Computed values

Compound	Space group	Method	ΔH_mix relative to SiC (P63mc) and GeC (P63mc) [meV atom⁻¹]
ordered Si0.25Ge0.75C	Cm, No. 8	GGA-PBEsol	8.709